beta-Si$_{3}$N$_{4}$, defect pair of Ti on the Si site and a H interstitial (Ti$_\text{Si}$–H$_\text{i}$), spin magnetic moments of 0 and 1 μB in charge states -1 and -2, respectively | DFT-HSE06 | mass-weighted displacement ΔQ between the charge states (-1/-2) 1.19 amu^½ Å | largest displacement of an atom between the charge states (-1/-2) 0.12 Å
4H-SiC in P63mc, interstitial H next to interstitial O, net spin 1 μB at charge 0 and 0 μB at charge -1, in a metastable form at charge 0 | HISS (remark: one charge is never the lowest (negative U)) | mass-weighted displacement ΔQ between the charge states (0/-1) 0.83 amu^½ Å | largest displacement of an atom between the charge states (0/-1) 0.28 Å